Simulation summary

## the aqueous cleavage of the Ge-H bond of Ge(SiH3)3-H (a cluster model of SiGe) by water (helped by H3PO4), 3 further explicit waters, etchant at 1 mol/L, direct path with no adduct
B3LYP-D4/C-PCM results
remark: this method missed its lab check; ωB97M-V's barriers for Ge and SiGe are far above those from measured etch rates
free energy rise between the two structures that determine the ωB97M-V barrier (25 °C): 144.2 kJ mol⁻¹

## acid hydrolysis of the Si–N bond of SiF₂-NH in the SiF₂NH(SiH₂NH) ring (silicon nitride cluster model) with H₃O⁺ in aqueous solution, 3 additional explicit water molecules, 1 M etchant, direct pathway without adduct formation
B3LYP-D4/C-PCM results
remark: this method missed its lab check; rough, as its top isn't a saddle; ωB97M-V's Si-N barriers are far below those from measured etch rates
free energy rise between the two structures that determine the ωB97M-V barrier (25 °C): 38.1 kJ mol⁻¹

## F⁻-induced Mo–O bond scission in the MoO₃ model cluster MoO₂(OH)-OMoO₂OH in water, 2 added explicit waters, c(etchant) = 1 mol/L, via initial addition of the new group to the metal
B3LYP-D4/C-PCM results
remark: this method missed its lab check; the metal has fewer neighbors than in many solids, so may react far more easily than its film; the metal may hold too few waters; ωB97M-V's barriers on metals are below measured ones; forms with a further bridge, which can be much lower, were left out
free energy rise between the two structures that determine the ωB97M-V barrier (25 °C): 29.9 kJ mol⁻¹

## wet-etch step in which aqueous HF₂⁻ breaks the In-O bond of the In₂O₃ cluster model InCl₂(H₂O)-OIn(OH)₂(H₂O), 3 added explicit waters, c(etchant) = 1 mol/L, via initial addition of the new group to the metal
B3LYP-D4/C-PCM results
remark: this method missed its lab check; the metal has fewer neighbors than in many solids, so may react far more easily than its film; the metal may hold too few waters; ωB97M-V's barriers on metals are below measured ones; forms with a further bridge, which can be much lower, were left out
free energy rise between the two structures that determine the ωB97M-V barrier (25 °C): 43.9 kJ mol⁻¹

## aqueous-phase peracetic acid oxidation of the Si-Ge bond in a Si(GeH₃)(OH)F-GeH₃ cluster representing SiGe, explicit solvation by 3 extra waters, 1 molar etchant, oxidation in more than one elementary step
B3LYP-D4/C-PCM results
remark: this method missed its lab check; ωB97M-V's barriers for Ge and SiGe are far above those from measured etch rates
free energy rise between the two structures that determine the ωB97M-V barrier (25 °C): 46.5 kJ mol⁻¹

## aqueous Si-Si hydrolysis in SiGe modeled as the SiF₃-Si(GeH₃)₃ cluster, model with 3 extra explicit waters, reacting associatively in pure water
B3LYP-D4/C-PCM results
remark: this method missed its lab check
free energy rise between the two structures that determine the ωB97M-V barrier (25 °C): 99.4 kJ mol⁻¹

## aqueous-phase H₂O₂/HF oxidation of the Si–Si bond in a SiH(OH)₂-SiH₃ cluster representing silicon, +3 explicit H2O, [preassociated etchant] = 1 M, stepwise oxidation
B3LYP-D4/C-PCM results
remark: this method missed its lab check
free energy rise between the two structures that determine the ωB97M-V barrier (25 °C): 74.9 kJ mol⁻¹

## Si-O bond-breaking step in wet etching of a silylated oxide or low-k film by aqueous HF₂⁻ (cluster model Si(OH)₃-OSi(CH₃)₃), 3 additional explicit water molecules, 1 M etchant, associative mechanism
B3LYP-D4/C-PCM results
remark: this method missed its lab check
free energy rise between the two structures that determine the ωB97M-V barrier (25 °C): 85.2 kJ mol⁻¹

## H₃PO₄ attack with Si–N bond breaking at the Si(NH₂)₂-NH site of a Si(NH₂)₂NH(SiH₂NH)₃ ring cluster representing silicon nitride in aqueous medium, 3 additional explicit water molecules, 1 M etchant, associative mechanism
B3LYP-D4/C-PCM results
remark: this method missed its lab check; ωB97M-V's Si-N barriers are far below those from measured etch rates
free energy rise between the two structures that determine the ωB97M-V barrier (25 °C): 35.4 kJ mol⁻¹

## the aqueous cleavage of the Ti-O bond of Ti(OH)F2-OTi(OH)3 (a cluster model of TiO2) by water, 3 further explicit waters, in pure water, hydrolysis
B3LYP-D4/C-PCM results
remark: this method missed its lab check; the metal has fewer neighbors than in many solids, so may react far more easily than its film; the metal may hold too few waters; ωB97M-V's barriers on metals are below measured ones; forms with a further bridge, which can be much lower, were left out
free energy rise between the two structures that determine the ωB97M-V barrier (25 °C): 17.4 kJ mol⁻¹